Calculated properties

According to transition-state theory on r²SCAN+rVV10, the etch step *OH + *OH → *O + H2O(g) (H2O forming from OH and a neighbouring OH; once the site has reacted with 2 HBr) on α-Al2O3 (1-102) surface without adsorbates (1.22 nm² supercell) (remark: not checked against measurements; the initial surface may have a lower form; the products lie above the transition state) has a barrier-crossing rate constant at 25 °C, expressed as log10(k/s⁻¹) of -11.0, a barrier-crossing rate constant at 250 °C, expressed as log10(k/s⁻¹) of -0.5 and a barrier-crossing rate constant at 600 °C, expressed as log10(k/s⁻¹) of 5.2.
At the HSE06 ΔSCF on r²SCAN+rVV10 geometries level, a Cl atom (bonded to Si of the surface) of reacted BCl3 (split into BCl2F (with F from the slab, with no bond to the surface) and Cl (on Si)) on Si(111), with one F on each top Si atom (coverage 0.87 per nm²) (remark: not checked against measurements; an idealized termination; other products may be lower) shows a Cl 2p3/2 XPS chemical shift referenced to the Cl atom bonded to B in the free BCl3 molecule of -1.55 eV.
According to harmonic transition-state theory on RPBE//rev-vdW-DF2, HfBr2* + H* → HfBr* + HBr* on the Si-terminated HfSi(210) surface (b < c < a) (remark: the saddle is mainly another motion than the bond's breaking) has a log10 of the forward rate coefficient in s⁻¹ per surface site at 200 °C, for unit coverages of the reactants of -11.5, a log10 of the forward rate coefficient in s⁻¹ per surface site at 300 °C, for unit coverages of the reactants of -7.0, a log10 of the forward rate coefficient in s⁻¹ per surface site at 400 °C, for unit coverages of the reactants of -3.8 and a log10 of the backward rate constant in site⁻¹ s⁻¹ at 300 °C and unit coverages of 13.1.
At the PBEsol on HSE06 geometries level, a mercury substitutional on silicon in α-quartz SiO2 (charge +1, spin 3/2, about C1 symmetry, nucleus: O with 1 Si at 1.62 Å and 1 Hg at 1.93 Å, 2.97 Å from the atom with the most spin) (remark: a lower, rearranged state exists; the ground state is unsure) shows a ¹⁷O Fermi contact term of -1.91 MHz, an anisotropic ¹⁷O hyperfine coupling constant b (A∥ = a + 2b) of -8.65 MHz, an eQV_zz/h at the ¹⁷O nucleus of -5.75 MHz and a Voronoi spin population of the atom of 0.206 electrons.
At the HSE06+D3(BJ) level, an N vacancy near the interface of h-BN on monolayer WSe2 (1.9 Å into the h-BN from interface 1, at a site bonded to 3 B) (remark: one site in one model; shallow levels aren't counted; includes a wider rearrangement of the stack) shows a ground-state charge for an electron chemical potential at the VBM of monolayer WSe2 of 1 e and an equilibrium charge state (EF at the 1L-WSe2 CBM) of 0.00 e.
At the r²SCAN+rVV10 on r²SCAN geometries level, one impact of a neutral 50 eV Ar atom on fluorinated (-111) surface of monoclinic HfO2 with 18.3 fluorine atoms per square nanometer (vertical incidence, aimed 0.1 Å from the highest Hf, line passing 0.54 Å from an F at z = +1.8 Å and 0.10 Å from an Hf at z = 0 (z up from the top), slab 0 K, at the projectile's peak force) (remark: not checked against measurements; one trajectory, not a mean) shows a potential energy V (zero for the slab at rest with the projectile far away) of 16.62 eV.
At the r2SCAN level, a Ga atom (bonded to 4 O; 3.51 Å from the defect) at an O vacancy (charge 0; the missing O was bonded to 3 Ga; nearest metals Ga at 1.5 Å, Ga at 1.9 Å, Ga at 2.2 Å, Ga at 3.1 Å and Zn at 3.4 Å) in amorphous Ga-Zn-O with Ga:Zn = 2:1 (remark: such values missed their lab check; a learned potential made the glass; includes a lasting rearrangement of the glass) shows a ⁷¹Ga quadrupolar coupling constant C_Q of -15.7 MHz and an electric field gradient asymmetry parameter of 0.68.
According to r2SCAN, CdTe (space group F-43m) doped with 9.0×10²⁰ cm⁻³ Br occupying 6.25% of the Te sublattice (ordered doping with neutral centers, lattice parameters constrained to undoped r2SCAN+rVV10 values, excluding spin-orbit coupling) (remark: not checked against measurements) has a VBM shift upon doping, with host-core alignment of -0.112 eV, an unfolded weight at the valence band edge Ev of 92 %, a bromine character of the valence band edge of 0.9 %, a host-core-aligned shift of the conduction band minimum (CBM) with doping of -0.198 eV, a fraction of spectral weight preserved at the conduction band edge of 96 % and a fraction of the conduction band edge state on bromine of 1.9 %.
At the HSE06 level, As on Si's site next to Cl on C's site in 4H-SiC (space group P63mc) (in its lowest form at each charge) (remark: its two charges lie on unlike sites or axes; not checked against measurements) shows a charge-state transition level (2+/+) referenced to the VBM of 2.29 eV, a pressure coefficient of the (+2/+1) charge transition level with respect to the valence band edge of 7 meV/GPa and a ∂(E_CBM − ε(+2/+1))/∂P of -4 meV/GPa.
According to r²SCAN+rVV10//rev-vdW-DF2, CHCCCHCHC* → CCHCHC* + CHC* on Rh(211) precovered with 5.6 O atoms/nm² (1.07 nm² surface supercell) (remark: not checked against measurements; the layer rearranges into a higher form than its reference, and a lower one may exist; the search may have missed a lower arrangement of the layer; the slab's lower magnetic state isn't used) has a ΔE_rxn (species adsorbed separately) of -0.55 eV.
According to r²SCAN+rVV10, the etch step (*Ge)(*GeH)2Ge• + PF5(g) → (*Ge)(*GeH)2GeF + PF4(g) (the dangling bond taking F from PF5) on hydrogen-terminated germanium (110) with one Ge-H bond per top-layer atom (1.36 nm² supercell) has a ZPE correction to the transition-state energy relative to the separated reactants of -0.05 eV and a ZPE(separated products) − ZPE(separated reactants) of -0.07 eV.
According to rev-vdW-DF2 on r²SCAN+rVV10 geometries, the reaction Si-H + H2 → Si-H + H2 of one molecule with one Si-H bond in Si-rich hydrogenated amorphous silicon nitride (a-SiN:H, 13 at.% H, Si52N56H16 supercell) (r(Si–H) = 1.48 Å, one bond selected for low E_product, attacked Si CN = 2 (H) + 2 (N), leaving H CN = 1 (Si)) (remark: not checked against measurements; the glass is a bond-switching model) has an energy of the pre-reaction complex relative to the gas-phase molecule and the bare glass of -0.02 eV.
According to r²SCAN ΔSCF on r²SCAN+rVV10 geometries, an O atom (bonded to C; one of 6 alike) of intact adsorbed dicobalt hexacarbonyl tert-butylacetylene on clean Cu(111) surface (adsorbate coverage of 0.67 per nm²) (remark: its lab check passed, but had no case like this; partly dissociated, with a bond stretched by over 18%) has an O 1s binding energy (referenced to the Fermi level, calibrated to one measured line) of 531.62 eV.
According to r²SCAN+rVV10, the reaction Si-Si + HBr → Si-Br + H-Si of one molecule with one Si-Si bond in x = 1.75 composition of a-SiOₓ modeled by Si40O70 (bond length 2.3 Å (site chosen for a low product energy), attacked Si bonded to 3 O and 1 Si, leaving Si bonded to 3 O and 1 Si, angles to the bond 110°, 110° and 111°) (remark: barely checked against measurements; the glass is a bond-switching model; other bonds change too; probably about 0.2 eV too low, to judge by coupled cluster on molecules) has a transition state energy ETS (referenced to the free gas and pristine glass) of 2.29 eV and a ΔE‡ relative to the molecule's lowest minimum beside the bond of 1.19 eV.
According to r2SCAN, a silicon substitutional on gallium paired with a zinc substitutional on gallium in wurtzite GaN (space group #186) (charge 0, C1 symmetry, atom: the defect's Si, with 4 N as neighbours) has an on-site IFC along the stiffest principal axis (rest of the lattice fixed) of 33.1 eV/Å², a middle eigenvalue of the on-site force-constant matrix with all other atoms held fixed of 28.9 eV/Å² and a lowest eigenvalue of the single-atom Hessian (all other atoms frozen) of 27.9 eV/Å².
According to optB88-vdW//rev-vdW-DF2, CH3C(O)CHC(CH2)O adsorbed on Al-terminated Ni2Al3(10-11) (remark: the same calculation in rev-vdW-DF2 missed its lab check) has a formation energy w.r.t. CH4(g) + H2O(g) + H2(g) of 1.56 eV.
At the optB88-vdW//rev-vdW-DF2 level, the elementary reaction SiHCl3* → SiHCl2* + Cl* on the Si-terminated (111) surface of C54-phase TiSi2 at a preadsorbed Ti coverage of 17.6 nm⁻² (1.36 nm² surface supercell) (remark: the same calculation in rev-vdW-DF2 missed its lab check on clean surfaces' barriers; the program warned about an electronic state; the path may rise further; only an estimate, as no saddle converged; a reactant or product has no intact minimum; further bonds break past the saddle) shows a saddle-point energy with respect to the gaseous reactant of -0.53 eV.
At the PBEsol on r²SCAN geometries level, zinc in place of an ruthenium atom in amorphous Ru70Ta30 (averaged over sites) (remark: the same calculation in r2SCAN missed its lab check; a learned potential made the glass; sites were chosen for an easy hop of the host's atom) shows a vacancy-hop activation energy relative to Ru self-diffusion (migration barrier difference minus binding energy) of -0.44 eV.
At the ωB97M(2) with measured sublimation enthalpies level, the reaction Ru(hfac)2(CO)2(g) + 4 N2H4(g) → Ru(s) + 6 HCN(g) + 6 CO(g) + N2(g) + 12 HF(g) (hfac: hexafluoroacetylacetonate) (remark: the same calculation in ωB97M-V missed its lab check) shows a ΔH_rxn(298 K) of 1.04 eV.
At the LAK ΔSCF on r²SCAN geometries level, an O atom (of a hydroxyl; neighbours In at 2.16 Å (which has 6 O), In at 2.28 Å (5 O), In at 2.40 Å (6 O); H at 1.028 Å; 1.03 Å from the defect) at interstitial H (charge -1; as a hydroxyl; nearest metals In at 2.3 Å, In at 2.7 Å, In at 2.7 Å, In at 2.8 Å and In at 3.1 Å) in In2O3 in the amorphous state (remark: a learned potential made the glass; it may ionize in a larger cell; metals trap two of the electrons, and in HSE06 such forms are almost never as stable as charge +1; includes a lasting rearrangement of the glass; without the cell's charged background, about 0.2 eV higher per unit of positive charge) shows a core-electron binding energy shift ΔCEBE of O 1s from the O mean in the defect-free film of 0.56 eV.
According to harmonic transition-state theory on r²SCAN+rVV10//rev-vdW-DF2, the reaction Ni(CH2CHCH2)(Cp)* → Ni(CH2CCH2)(Cp)* + H* on Ni-terminated δ-Ni2Si(100) (axes b < a < c) precovered with 7.6 H per nm² (1.05 nm² surface supercell) (remark: the same calculation in rev-vdW-DF2 missed its lab check on clean surfaces' barriers; the surface itself rearranges; the layer rearranges into a higher form than its reference, and a lower one may exist; only an estimate, as no saddle converged; may be too fast, as any rise to the separated fragments isn't counted) has a log10(reaction probability per collision from the gas) at 300 °C, site blocking by the layer ignored of 0.0.
According to r²SCAN with half a core hole, an O atom (neighbours Ga at 1.83 Å (which has 5 O), Zn at 1.88 Å (4 O), Zn at 1.94 Å (4 O)) in amorphous Ga-Zn-O with Ga:Zn = 1:2 (defect-free quenched configuration #6, spectral broadening 1 eV, measured ZnO peak used as the energy calibration standard) (remark: not checked against measurements; a learned potential made the glass) has an O K-edge σ_abs at peak 1 of 3 of 0.82 Mb, a peak absorption cross section at the oxygen K edge (2nd peak out of 3) of 1.04 Mb and an O K-edge NEXAFS cross section at the 3rd of 3 maxima of 0.54 Mb.
According to HSE06 on r²SCAN+rVV10 geometries, perovskite-phase CaTiO3 with Na occupying 1 of the Ca sites and Nb occupying 1 of the Ti sites in 8 formula units (one quasi-random structure, cell and atomic positions fully optimized) (remark: not checked against measurements; the perovskite cell's tilts and polarity may come from its cation order) has an E − 0.875 E(perovskite CaTiO3) − 0.125 E(perovskite NaNbO3) of 20.8 meV per formula unit.
According to r²SCAN on r²SCAN+rVV10 geometries, intact adsorbed Hf(NEtMe)4 on amorphous InGaZnO4 with 6.9 OH per nm² (coverage 0.43 per nm²) (remark: one small patch, and a learned potential made the glass; the surface is metastable, as it has a lower form; at best metastable, as a reacted form is lower) has an adsorbate-induced vacuum level shift relative to the adsorbate-free surface of -0.26 eV.
At the r²SCAN with a full core hole level, a hydroxyl's O at interstitial H (charge +1) in a-In–Ga–Zn–O with cation ratio In:Ga:Zn = 2:1:3 (remark: such values missed their lab check; a learned potential made the glass; some sites include a lasting rearrangement of the glass) shows an O K-edge XAS onset energy averaged over 29 sites (at a cross section of 0.25 Mb, broadened by 1 eV, aligned to the experimental ZnO peak) of 533.43 eV, a minimum O K-edge absorption onset over 29 sites (cross-section threshold 0.25 Mb, 1 eV broadening, calibrated to the measured ZnO peak) of 532.68 eV, an O K-edge XANES onset energy (maximum across 29 sites, 0.25 Mb cross-section criterion, 1 eV broadening, energy scale aligned with the measured ZnO peak) of 534.24 eV, a 1σ(E_onset) for O K-edge absorption over 29 sites of 0.36 eV, a mean O K-edge absorption threshold energy over the 8 sites coordinated to 2 In and 1 Zn (defined at 0.25 Mb, 1 eV broadening, energy axis calibrated on the measured ZnO peak) of 533.23 eV and a 3-site average of the K-shell photoabsorption threshold Eth of O in 3-fold In coordination (0.25 Mb crossing, 1 eV smearing, calibrated to the experimental ZnO peak position) of 533.27 eV.
At the ωB97M-V//ωB97X-D3(BJ) level, the gas-phase dissociation YH(NMe2)2⁻ → Y(NMe2)2⁻ + H (remark: not checked against measurements) shows an energy change on dissociation at 0 K of 2.74 eV.
According to r²SCAN+rVV10 with PBEsol's Born charges and ε∞, perovskite (SrTiO3)_8 containing 4 substitutional Ba at Sr positions (one quasi-random cell, (111) film at 0% biaxial strain, space group Cc, pseudocubic axes a ≤ b ≤ c, single domain at 0 K and fixed strain) (remark: this method missed its lab check; for one orientation of the dopants; the cell is polar, so this may be a frozen ferroelectric's response; omits the quantum motion that keeps real SrTiO3 non-polar) has a lowest principal static dielectric constant of 60.1, an intermediate principal static relative permittivity of 125 and a largest principal static dielectric constant of 144.
At the r2SCAN level, an In atom (bonded to 5 O; 2.78 Å from the defect) at an O vacancy holding one H (charge -1; as H on metal; the missing O was bonded to 1 In and 2 Ga; nearest metals Ga at 1.5 Å, In at 1.6 Å, Ga at 2.3 Å, Ga at 3.3 Å and In at 3.4 Å) in amorphous In-Ga-O with In:Ga = 1:2 (remark: not checked against measurements; a learned potential made the glass; metals trap two of the electrons, and in HSE06 such forms are almost never as stable as charge +1; without the cell's charged background, about 0.2 eV higher per unit of positive charge; with the core hole its sign may differ) shows an initial-state contribution to the In 1s binding energy shift from the average over In atoms in the defect-free film of -0.15 eV and an In 1s binding energy shift without final-state effects, relative to the same atom in the absence of the defect of -0.03 eV.
At the r²SCAN+rVV10//rev-vdW-DF2 level, breakdown of Ir(CH2CHCH2)(CO) already adsorbed on iridium (100) into Ir(CH2CHCH2)* and CO* (remark: this method puts whole depositions too far uphill) shows a ΔE_rxn (species adsorbed separately) of -0.08 eV.
According to HSE06, a fluorine substitutional on sulfur paired with a nitrogen substitutional on sulfur in 2H-MoS2 (2H polytype, at the measured lattice, charge 0, C3v symmetry, local vibrational mode: the 3rd highest of 3, mostly of atoms other than the defect's N and F, in a phonon gap) (remark: its lab check passed, but had no case like this) has a mode frequency (harmonic) of 260 cm⁻¹.
At the r2SCAN level, monoclinic (P21/c) Hf0.5Zr0.5O2 with Ge on 6.25% of the cation sites and Ce on 6.25% of the cation sites (stress-free, one quasi-random Hf14Zr14Ge2Ce2O64 cell) (remark: not checked against measurements) shows an average high-frequency dielectric constant ε∞ of 4.78.
At the ωB97M-V//ωB97X-D3(BJ) level, the reaction VOCl3(g) + Si2Cl6(g) → VO(SiCl3)Cl2(g) + SiCl4(g) (remark: not checked against measurements; a species has a lower, rearranged form) shows a reaction enthalpy ΔHr (298 K) of -3.0 kJ/mol, a molar Gibbs energy change on reaction at 100 °C and a pressure of 1 bar of -4.8 kJ/mol, a molar Gibbs energy change on reaction at 200 °C and a pressure of 1 bar of -5.1 kJ/mol, a molar Gibbs energy change on reaction at 300 °C and a pressure of 1 bar of -5.4 kJ/mol and a molar Gibbs energy change on reaction at 400 °C and a pressure of 1 bar of -5.6 kJ/mol.